Calculated properties

orthorhombic Ta-W-Ru compound TaWRu₄ (Cmmm); r2SCAN; heat of formation: 0.08 eV per atom
orthorhombic BaAu₂SiSe₄ (I222); PET-OMat-S (machine-learned potential); heat of formation: -0.75 eV per atom
monoclinic LiPS (P2₁/m); rVV10; heat of formation: -0.77 eV per atom
rhombohedral Mo-W-Pt compound Mo₃W₃Pt₂ (R32); HSE06; heat of formation: -0.02 eV per atom
monoclinic La₄SeO (Cm); LDA (remark: doubtful: it includes the strain energy of another functional's geometry); heat of formation: -1.43 eV per atom
tetragonal Mo-Fe-Rh compound MoFe₂Rh (I4/mmm); r2SCAN (remark: doubtful); heat of formation: 0.10 eV per atom
VMoIrCu (Pmmm); HSE06; heat of formation: -0.11 eV per atom
BaGa2Se2Te2 (Cccm); HSE06; heat of formation: -1.09 eV per atom
tetragonal AgBSnO₄ (I-4); MACE-MPA-0 (machine-learned potential); heat of formation: -1.58 eV per atom
trigonal titanium molybdenum nitride (Ti₅MoN₆) (P-3m1); HSE06; heat of formation: -1.54 eV per atom
cubic Sr₃AsBr₃ (Pm-3m); r2SCAN+D3(BJ); heat of formation: -2.25 eV per atom
tetragonal Ag-Cu-In compound AgCuIn (I4mm); r2SCAN; heat of formation: 0.05 eV per atom
monoclinic AgSbO₃ (C2/m); BEEF-vdW; heat of formation: -1.08 eV per atom
hexagonal Ca-Cu-Al compound CaCu₂Al₃ (P6/mmm); GAM; heat of formation: -0.02 eV per atom
monoclinic Sr-Ag-Al-Sn compound Sr₆Ag₃Al₂Sn (C2); PBEsol; heat of formation: -0.28 eV per atom
rhombohedral potassium silver antimonide (K₃Ag₃Sb₂) (R-3m); LDA (remark: doubtful: it includes the strain energy of another functional's geometry); heat of formation: -0.31 eV per atom
rhombohedral Nb-W-Ni-Al compound NbW₃Ni₂Al₆ (R3m); PBEsol; heat of formation: -0.33 eV per atom
hexagonal calcium mercury oxide (CaHgO₂) (P6₃/mmc); PBEsol; heat of formation: -1.82 eV per atom
HfTiRuN3 (I4mm); MACE-MPA-0 (machine-learned potential); heat of formation: -1.07 eV per atom
CaC2 (P42/mnm); LDA; heat of formation: 0.16 eV per atom; vs experimental value: CaC2 (C11, I4/mmm): formation enthalpy = -59.8 kJ/mol (298 K)
chalcopyrite CdGeP₂ (I-42d); SCAN (remark: doubtful: it includes the strain energy of another functional's geometry); heat of formation: -0.14 eV per atom; vs experimental value: formation enthalpy = -97.2 kJ/mol
tetragonal Cd₂La₂Sb₂N (I4/mmm); r2SCAN+D3(BJ); heat of formation: -0.82 eV per atom
trigonal PtPdTe₃S (P3m1); r2SCAN+D3(BJ); heat of formation: -0.36 eV per atom
tetragonal yttrium nickel zinc carbide (Y₂NiZnC) (P4/mmm); PBEsol; heat of formation: -0.36 eV per atom